Compound & Space group & Case & Method & Mean magnitude of the group velocity on the Fermi surface [10⁵ m/s] & Enthalpy relative to the Pmmn phase [meV per atom] \\
\hline
gamma-Cu$_{3}$Sn & Fm$\bar{3}$m, No. 225 & at 3 GPa & DFT-PBE & 12.54 & 56.54 \\